First-principles data

At the ωB97M-V/SMD//B3LYP-D4 level, Si–N bond cleavage by HF2⁻ at Si(NH2)2-NH in the Si(NH2)2NH(SiH2NH)3 ring (silicon nitride cluster model) in aqueous solution (3 extra explicit H2O, [etchant] = 1 M, associative pathway) (remark: this method missed its lab check) shows a ΔG(separated reactants → reactant complex) at 25 °C of 19.0 kJ mol⁻¹, a ΔG of TS1 for Si-F bond formation at 25 °C with respect to the separate reactants of 39.4 kJ mol⁻¹, a free energy of intermediate 1 (adduct) at 25 °C with respect to the separated reactants of -24.3 kJ mol⁻¹, a Gibbs free energy of TS2 (2 H transfers) relative to the separated reactants at 25 °C of 39.9 kJ mol⁻¹, a ΔG(separated reactants → adduct Int2) at 25 °C of 22.7 kJ mol⁻¹ and a TS3 free energy vs. free reactants (Si-N bond rupture, 25 °C) of 25.9 kJ mol⁻¹.
At the ωB97M-V/C-PCM//B3LYP-D4 level, HF2⁻-mediated Hf–O bond scission in the HfO2 model cluster Hf(OH)F2-OHf(OH)3 in water (3 additional explicit waters, etchant concentration 1 mol/L, via initial coordination of the entering group to the metal) (remark: this method missed its lab check; includes the metal's uptake of water; the metal may hold too few waters; forms with a further bridge, which can be much lower, were left out) shows a ΔG(separated reactants → reactant complex) at 25 °C of -129.7 kJ mol⁻¹, a G(TS1) − G(separated reactants) for Hf–F bond formation with H transfer at 25 °C of -133.9 kJ mol⁻¹, a ΔG of the first intermediate (bond unbroken, new non-aqua ligand on the metal) vs. separated reactants at 25 °C of -224.6 kJ mol⁻¹, a free energy of the Hf–F bond-forming/H-transfer transition state TS2 at 25 °C relative to the reactants at infinite separation of -192.0 kJ mol⁻¹, a Gibbs free energy change at 25 °C from the separated reactants to the second intermediate, with the bond intact and a new non-water ligand on the metal center of -270.7 kJ mol⁻¹ and a TS3 free energy vs. free reactants (Hf-O bond rupture, 25 °C) of -211.2 kJ mol⁻¹.
According to ωB97M-V/SMD//B3LYP-D4, the aqueous cleavage of the Zn-O bond of Zn(OH)(H2O)2-OSn(OH)3 (a cluster model of an oxide of In, Ga, Zn or Sn, such as IGZO or ITO) by HF with H3O⁺ (3 additional explicit water molecules, 1 M preassociated etchant, incoming ligand binds to the metal first) (remark: this method missed its lab check; includes the metal's uptake of water; the metal may hold too few waters; forms with a further bridge, which can be much lower, were left out) has a ΔG(separated reactants → reactant complex) at 25 °C of -164.6 kJ mol⁻¹, a ΔG of TS1 for Zn-F bond formation at 25 °C with respect to the separate reactants of -153.0 kJ mol⁻¹, a ΔG of the first intermediate (bond unbroken, new non-aqua ligand on the metal) vs. separated reactants at 25 °C of -170.0 kJ mol⁻¹, a Gibbs free energy of the second transition state (H transfer) relative to the separated reactants at 25 °C of -124.7 kJ mol⁻¹, a Gibbs free energy change at 25 °C from the separated reactants to the second intermediate, with the bond intact and a new non-water ligand on the metal center of -143.3 kJ mol⁻¹ and a TS3 free energy vs. free reactants (Zn-O bond rupture, 25 °C) of -135.9 kJ mol⁻¹.
At the r2SCAN-D4/SMD//B3LYP-D4 level, Si-Si bond cleavage in SiH2(SiH3)-SiH3 (a cluster model of silicon) by OH⁻ in aqueous solution (+1 explicit H2O, [etchant] = 1 M, associative route) (remark: this method missed its lab check; with so few waters the separated reactants lie too high, so the etchant seems too reactive) shows a ΔG(separated reactants → reactant complex) at 25 °C of 24.5 kJ mol⁻¹, a free energy of intermediate 1 (adduct) at 25 °C with respect to the separated reactants of 6.0 kJ mol⁻¹, a relative Gibbs energy of TS2 (Si-Si cleavage, 25 °C, separated reactants = 0) of 17.7 kJ mol⁻¹, a free energy of intermediate 2, with the bond cleaved and a new group on the centre, relative to the isolated reactants at 25 °C of 7.0 kJ mol⁻¹, a G(TS3, H transfer) − G(isolated reactants) at 25 °C of -2.0 kJ mol⁻¹ and a Gibbs free energy of the product complex relative to the separated reactants at 25 °C of -74.7 kJ mol⁻¹.
According to LC-ωPBE-D3(BJ)/SMD//B3LYP-D4, the oxidation of Si(OH)F2-CH3 (a cluster model of low-k organosilicate glass, OSG) at the Si-C bond by H2O2 in the presence of F⁻ in water (stepwise oxidation mechanism, with 3 additional explicit waters, etchant as a preformed complex at 1 M) (remark: this method missed its lab check) has a ΔG(separated reactants → reactant complex) at 25 °C of 10.7 kJ mol⁻¹, a G(TS1) − G(separated reactants) for Si–O bond formation with H transfer at 25 °C of 39.2 kJ mol⁻¹, a ΔG(separated reactants → intermediate adduct) at 25 °C of 33.5 kJ mol⁻¹, a ΔG(TS2) relative to separated reactants at 25 °C, C–O forms, Si–C breaks, O–O breaks and H transfers of 152.5 kJ mol⁻¹ and a Gibbs free energy of the product complex relative to the separated reactants at 25 °C of -329.9 kJ mol⁻¹.
At the r2SCAN-D4/SMD//B3LYP-D4 level, Si-C bond breaking by aqueous F⁻/NH4⁺ etchant in the Si(OSiH3)(OH)2-CH3 cluster model of low-k carbon-doped oxide (associative reaction path, 1 M etchant as a preformed complex, 3 added explicit waters) (remark: this method missed its lab check) shows a ΔG(separated reactants → reactant complex) at 25 °C of 11.5 kJ mol⁻¹, a ΔG of TS1 for Si-F bond formation at 25 °C with respect to the separate reactants of 52.1 kJ mol⁻¹, a ΔG(separated reactants → intermediate adduct) at 25 °C of 37.9 kJ mol⁻¹, a Gibbs energy of the Si–C cleavage/H-transfer transition state (TS2) at 25 °C measured from the reactants at infinite separation of 151.0 kJ mol⁻¹ and a Gibbs free energy of the product complex relative to the separated reactants at 25 °C of -76.5 kJ mol⁻¹.
According to LC-ωPBE-D3(BJ)/SMD//B3LYP-D4, the SiH2(GeH3)-GeH3 + HO2⁻ reaction in aqueous solution (Si–Ge bond oxidation, SiGe cluster model) (without extra explicit H₂O, c(etchant) = 1 mol/L, stepwise oxidation route) (remark: this method missed its lab check; with so few waters the separated reactants lie too high, so the etchant seems too reactive) has a ΔG(separated reactants → reactant complex) at 25 °C of 25.2 kJ mol⁻¹, a ΔG(separated reactants → intermediate adduct) at 25 °C of -1.4 kJ mol⁻¹, a relative Gibbs energy of TS2 at 25 °C (forming Ge–O, breaking Si–Ge and O–O, separated reactants = 0) of 42.3 kJ mol⁻¹ and a Gibbs free energy of the product complex relative to the separated reactants at 25 °C of -419.4 kJ mol⁻¹.
At the ωB97M-V/C-PCM//B3LYP-D4 level, Ge-H bond cleavage in GeH2(SiH3)-H, a SiGe cluster model, by aqueous HF with H3O⁺ (1 M pre-complexed etchant, +3 explicit H2O, direct reaction, no adduct formed) (remark: this method missed its lab check) shows a ΔG(separated reactants → reactant complex) at 25 °C of 46.7 kJ mol⁻¹, a ΔG(separated reactants → TS) at 25 °C for Ge–H rupture accompanied by Ge–F formation and 3 H transfers of 142.9 kJ mol⁻¹ and a Gibbs free energy of the product complex relative to the separated reactants at 25 °C of 18.7 kJ mol⁻¹.
According to ωB97M-V/SMD//B3LYP-D4, the aqueous SiF3-N(CH3)SiH3 + H3PO4 reaction (Si–N cleavage, SiCN cluster model) (3 extra explicit H2O, [etchant] = 1 M, associative pathway) (remark: this method missed its lab check) has a ΔG(separated reactants → reactant complex) at 25 °C of 30.1 kJ mol⁻¹, a ΔG of TS1 for Si-O bond formation at 25 °C with respect to the separate reactants of 35.5 kJ mol⁻¹, a free energy of intermediate 1 (adduct) at 25 °C with respect to the separated reactants of 18.1 kJ mol⁻¹, a Gibbs free energy of the second transition state (H transfer) relative to the separated reactants at 25 °C of 32.7 kJ mol⁻¹, a ΔG(separated reactants → adduct Int2) at 25 °C of -15.0 kJ mol⁻¹ and a free energy of the Si–O bond-forming transition state TS3 relative to the isolated reactants at 25 °C of 7.4 kJ mol⁻¹.
At the DLPNO-CCSD(T)/CBS//B3LYP-D4 plus ωB97M-V/SMD solvation level, the reaction of SiH(SiH3)F-SiH3 (a silicon cluster model) with H3O⁺ in water that hydrolyzes the Si–Si bond (3 extra explicit H2O, [etchant] = 1 M, associative pathway) (remark: this method missed its lab check; probably too high, as the hydronium must stay beside the bond) shows a ΔG(separated reactants → reactant complex) at 25 °C of 39.8 kJ mol⁻¹, a ΔG(separated reactants → intermediate adduct) at 25 °C of 67.6 kJ mol⁻¹, a Gibbs free energy of TS2 (Si–Si cleavage with 2 H transfers) relative to the separated reactants at 25 °C of 174.8 kJ mol⁻¹ and a Gibbs free energy of the product complex relative to the separated reactants at 25 °C of -48.5 kJ mol⁻¹.
According to PBE0-D3(BJ)/SMD//B3LYP-D4, the aqueous-phase reaction of HF with Si(SiH3)(OH)2-SiH3 (Si cluster model) that breaks the Si-Si bond (+1 explicit H2O, [etchant] = 1 M, associative route) (remark: this method missed its lab check) has a ΔG(separated reactants → reactant complex) at 25 °C of 17.9 kJ mol⁻¹, a ΔG(separated reactants → TS1) for Si-F formation with 2 H transfers at 25 °C of 76.7 kJ mol⁻¹, a ΔG(separated reactants → intermediate adduct) at 25 °C of 57.1 kJ mol⁻¹, a TS2 free energy referenced to the infinitely separated reactants (Si–Si bond rupture and H transfer, 25 °C) of 93.6 kJ mol⁻¹ and a Gibbs free energy of the product complex relative to the separated reactants at 25 °C of -95.9 kJ mol⁻¹.
At the ωB97M-V/SMD//B3LYP-D4 level, Si–Ge bond cleavage in SiH(GeH3)(OH)-GeH3 (SiGe cluster model) by OH⁻ and N(CH3)4⁺ in aqueous solution (associative reaction path, 1 M etchant as a preformed complex, 3 added explicit waters) (remark: this method missed its lab check) shows a ΔG(separated reactants → reactant complex) at 25 °C of -22.1 kJ mol⁻¹, a ΔG of TS1 for Si-O bond formation at 25 °C with respect to the separate reactants of 37.5 kJ mol⁻¹, a free energy of intermediate 1 (adduct) at 25 °C with respect to the separated reactants of -2.0 kJ mol⁻¹, a free energy of intermediate 2, with the bond cleaved and a new group on the centre, relative to the isolated reactants at 25 °C of -36.2 kJ mol⁻¹, a G(TS3, H transfer) − G(isolated reactants) at 25 °C of -24.5 kJ mol⁻¹ and a Gibbs free energy of the product complex relative to the separated reactants at 25 °C of -94.0 kJ mol⁻¹.
According to PBE0-D3(BJ)/SMD//B3LYP-D4, neutral hydrolysis in water of the Si–C linkage in SiF3–CH2OH (cluster model of a low-k film as made or after plasma exposure) (3 additional explicit water molecules, pure water, associative mechanism) (remark: this method missed its lab check) has a ΔG(separated reactants → reactant complex) at 25 °C of 13.9 kJ mol⁻¹, a G(TS1) − G(separated reactants) for Si–O bond formation with H transfer at 25 °C of 52.7 kJ mol⁻¹, a ΔG(separated reactants → intermediate adduct) at 25 °C of 5.7 kJ mol⁻¹, a Gibbs energy of TS II relative to the separated reactants, Si–O bond formation, Si–C bond cleavage and H transfer, 25 °C of 125.9 kJ mol⁻¹ and a Gibbs free energy of the product complex relative to the separated reactants at 25 °C of -89.8 kJ mol⁻¹.
According to PBE0-D3(BJ)/SMD//B3LYP-D4, the aqueous cleavage of the Si-O bond of Si(OSi(OH)3)F2-OSi(OH)3 (a cluster model of SiO2) by acid hydrolysis with H3O⁺ (3 extra explicit H2O, [etchant] = 1 M, associative pathway) (remark: this method missed its lab check; probably too high, as the hydronium must stay beside the bond) has a ΔG(separated reactants → reactant complex) at 25 °C of 16.7 kJ mol⁻¹, a ΔG of TS1 for Si-O bond formation at 25 °C with respect to the separate reactants of 55.0 kJ mol⁻¹, a free energy of intermediate 1 (adduct) at 25 °C with respect to the separated reactants of 52.6 kJ mol⁻¹, a Gibbs free energy of the second transition state (H transfer) relative to the separated reactants at 25 °C of 78.1 kJ mol⁻¹, a ΔG(separated reactants → adduct Int2) at 25 °C of 75.4 kJ mol⁻¹ and a G(TS3, H transfer) − G(isolated reactants) at 25 °C of 78.7 kJ mol⁻¹.
At the ωB97M-V/C-PCM//B3LYP-D4 level, the aqueous cleavage of the Sc-N bond of ScF2(H2O)-NHSc(OH)2(H2O) (a cluster model of ScN) by OH⁻ (3 further explicit waters, etchant at 1 mol/L, hydrolysis) (remark: this method missed its lab check; includes the metal's uptake of water; the metal may hold too few waters; forms with a further bridge, which can be much lower, were left out) shows a ΔG(separated reactants → reactant complex) at 25 °C of -144.5 kJ mol⁻¹, a ΔGTS (relative to separated reactants, Sc-N breaking, H transfer, T = 25 °C) of -95.4 kJ mol⁻¹ and a Gibbs free energy of the product complex relative to the separated reactants at 25 °C of -201.2 kJ mol⁻¹.
According to ωB97M-V/C-PCM//B3LYP-D4, oxalic acid cleavage of the Ge-O bond in Ge(OH)3-OGe(OH)3, a cluster model of GeO2, in aqueous solution (3 extra explicit H2O, [etchant] = 1 M, associative pathway) (remark: this method missed its lab check) has a ΔG(separated reactants → reactant complex) at 25 °C of 44.5 kJ mol⁻¹, a ΔG of TS1 for Ge-O bond formation at 25 °C with respect to the separate reactants of 69.6 kJ mol⁻¹, a free energy of intermediate 1 (adduct) at 25 °C with respect to the separated reactants of 41.6 kJ mol⁻¹, a ΔG(separated reactants → adduct Int2) at 25 °C of 22.0 kJ mol⁻¹, a Gibbs free energy of TS3 (Ge–O bond formation with H transfer) relative to the separated reactants at 25 °C of 42.4 kJ mol⁻¹ and a relative Gibbs energy of intermediate 3 (adduct, 25 °C, separated reactants = 0) of 1.3 kJ mol⁻¹.
At the ωB97M-V/SMD//B3LYP-D4 level, In-O bond breaking by H2O2(aq), without O-O scission, in In2O3 modeled as an InCl2(H2O)-OIn(OH)2(H2O) cluster (3 additional explicit waters, etchant concentration 1 mol/L, via initial coordination of the entering group to the metal) (remark: this method missed its lab check; includes the metal's uptake of water; the metal may hold too few waters; forms with a further bridge, which can be much lower, were left out) shows a ΔG(separated reactants → reactant complex) at 25 °C of -45.4 kJ mol⁻¹, a ΔG of TS1 for In-O bond formation at 25 °C with respect to the separate reactants of -33.1 kJ mol⁻¹, a ΔG of the first intermediate (bond unbroken, new non-aqua ligand on the metal) vs. separated reactants at 25 °C of -50.2 kJ mol⁻¹, a Gibbs free energy change at 25 °C from the separated reactants to the second intermediate, with the bond intact and a new non-water ligand on the metal center of -50.2 kJ mol⁻¹, a TS3 free energy vs. free reactants (In-O bond rupture, 25 °C) of -12.5 kJ mol⁻¹ and a Gibbs free energy of the product complex relative to the separated reactants at 25 °C of -25.7 kJ mol⁻¹.
At the LC-ωPBE-D3(BJ)/SMD//B3LYP-D4 level, the aqueous reaction of HF2⁻ and NH4⁺ with SiH(OH)2-NHSiH3 (a model cluster for Si3N4) that breaks the Si–N bond (associative reaction path, 1 M etchant as a preformed complex, 3 added explicit waters) (remark: this method missed its lab check) shows a ΔG(separated reactants → reactant complex) at 25 °C of 14.0 kJ mol⁻¹, a ΔG of TS1 for Si-F bond formation at 25 °C with respect to the separate reactants of 42.1 kJ mol⁻¹, a free energy of intermediate 1 (adduct) at 25 °C with respect to the separated reactants of 31.0 kJ mol⁻¹, a Gibbs free energy of the second transition state (H transfer) relative to the separated reactants at 25 °C of 46.9 kJ mol⁻¹, a ΔG(separated reactants → adduct Int2) at 25 °C of 2.1 kJ mol⁻¹ and a TS3 free energy vs. free reactants (Si-N bond rupture, 25 °C) of 12.6 kJ mol⁻¹.
At the LC-ωPBE-D3(BJ)/SMD//B3LYP-D4 level, the aqueous cleavage of the Ga-O bond of Ga(OH)F(H2O)-OGa(OH)2(H2O) (a cluster model of Ga2O3) by HF (3 further explicit waters, etchant at 1 mol/L, a path on which the metal first binds the new group) (remark: this method missed its lab check; includes the metal's uptake of water; the metal may hold too few waters; forms with a further bridge, which can be much lower, were left out) shows a ΔG(separated reactants → reactant complex) at 25 °C of -21.0 kJ mol⁻¹, a G(TS1) − G(separated reactants) for Ga–F bond formation with H transfer at 25 °C of 14.2 kJ mol⁻¹ and a Gibbs free energy of the product complex relative to the separated reactants at 25 °C of -19.4 kJ mol⁻¹.
At the r2SCAN-D4/SMD//B3LYP-D4 level, the aqueous cleavage of the Si-O bond of Si-OH at a corner of the cube Si8O12, whose other corners bear H (a cluster model of SiO2) by water (helped by H3PO4) (3 extra explicit H2O, [etchant] = 1 M, associative pathway) (remark: this method missed its lab check) shows a ΔG(separated reactants → reactant complex) at 25 °C of 8.4 kJ mol⁻¹, a ΔG(separated reactants → TS1) for Si-O formation with 2 H transfers at 25 °C of 72.7 kJ mol⁻¹, a Gibbs free energy of TS2 (Si–O bond cleavage) relative to the separated reactants at 25 °C of 68.4 kJ mol⁻¹ and a Gibbs free energy of the product complex relative to the separated reactants at 25 °C of 13.4 kJ mol⁻¹.
At the ωB97M-V/SMD//B3LYP-D4 level, Si(OH)2F-OH + HF + H3PO4 in water, Si-O bond cleavage (associative reaction path, 1 M etchant as a preformed complex, 3 added explicit waters) (remark: this method missed its lab check) shows a ΔG(separated reactants → reactant complex) at 25 °C of 24.9 kJ mol⁻¹, a G(TS1) − G(separated reactants) for Si–F bond formation with H transfer at 25 °C of 43.9 kJ mol⁻¹, a free energy of intermediate 1 (adduct) at 25 °C with respect to the separated reactants of 13.1 kJ mol⁻¹, a ΔG(separated reactants → adduct Int2) at 25 °C of 25.8 kJ mol⁻¹, a relative Gibbs energy of intermediate 3 (adduct, 25 °C, separated reactants = 0) of 13.9 kJ mol⁻¹ and a TS3 free energy vs. free reactants (Si-O bond rupture, 25 °C) of 24.4 kJ mol⁻¹.
At the ωB97M-V/SMD//B3LYP-D4 level, the aqueous oxidation of the Si-H bond of Si(SiH3)(OH)2-H (a cluster model of silicon) by ClO⁻ (3 further explicit waters, etchant at 1 mol/L, multistep oxidation) (remark: this method missed its lab check) shows a ΔG(separated reactants → reactant complex) at 25 °C of 12.7 kJ mol⁻¹, a ΔG of TS1 for Si-O bond formation at 25 °C with respect to the separate reactants of 30.0 kJ mol⁻¹, a ΔG(separated reactants → intermediate adduct) at 25 °C of 26.8 kJ mol⁻¹, a ΔG of TS2 relative to the separated reactants (H–O formation, Si–H and O–Cl cleavage, 25 °C) of 67.0 kJ mol⁻¹ and a Gibbs free energy of the product complex relative to the separated reactants at 25 °C of -422.1 kJ mol⁻¹.
At the PBE0-D3(BJ)/SMD//B3LYP-D4 level, silicon oxidation by aqueous H2O2 in the cluster approximation (Si-Si bond of Si(SiH3)(OH)2-SiH3) (1 M etchant, +6 explicit H2O, multi-step oxidation) (remark: this method missed its lab check) shows a ΔG(separated reactants → reactant complex) at 25 °C of 9.6 kJ mol⁻¹, a ΔG(separated reactants → intermediate adduct) at 25 °C of 62.9 kJ mol⁻¹, a G(TS2) − G(separated reactants) for Si–O bond making, Si–Si and O–O bond breaking and H transfer at 25 °C of 74.3 kJ mol⁻¹ and a Gibbs free energy of the product complex relative to the separated reactants at 25 °C of -514.3 kJ mol⁻¹.
According to PBE0-D3(BJ)/SMD//B3LYP-D4, neutral Ga–N bond hydrolysis in Ga(OH)F(H2O)–NHGa(OH)2(H2O) (GaN cluster model) in water (model with 3 extra explicit waters, bond hydrolysis in pure water) (remark: this method missed its lab check; includes the metal's uptake of water; the metal may hold too few waters; forms with a further bridge, which can be much lower, were left out) has a ΔG(separated reactants → reactant complex) at 25 °C of -12.5 kJ mol⁻¹, a free energy barrier to Ga–N bond breaking measured from the isolated reactants at 25 °C of 46.6 kJ mol⁻¹ and a Gibbs free energy of the product complex relative to the separated reactants at 25 °C of -25.1 kJ mol⁻¹.